Within r²SCAN, the (101) face of CuThAs2 in P4/nmm, tetragonal is found to have a vacuum work function of 4.36 eV.
P4/nmm LaOBr (001) deposited on F-43m AlP (110) was studied in r2SCAN+rVV10, where its work of separation equals 0.176 J/m^2, its shortest interatomic distance across the interface equals 3.43 Å and its interface dipole Δ equals -0.128 eV.